{"formula": "SnMnRb2Te4", "sg": "Fddd, orthorhombic", "xc": "r2SCAN+rVV10", "principal EFG component Vzz at the Rb site [×10²¹ V/m²]": -1.99, "η of the EFG at Rb": 0.85, "Rb quadrupolar coupling constant CQ (absolute value) [MHz]": 6.43, "highest Rb NQR frequency [MHz]": 3.59, "principal EFG component Vzz at the Mn site [×10²¹ V/m²]": -0.63, "η of the EFG at Mn": 0.26}
{"formula": "thortveitite-type chromium(II) pyrophosphate", "xc": "r2SCAN+U", "principal EFG component Vzz at the Cr site [×10²¹ V/m²]": -2.92, "η of the EFG at Cr": 0.38, "Cr quadrupolar coupling constant CQ (absolute value) [MHz]": 10.6, "highest Cr NQR frequency [MHz]": 5.42, "principal EFG component Vzz at the P site [×10²¹ V/m²]": 6.50, "η of the EFG at P": 0.27}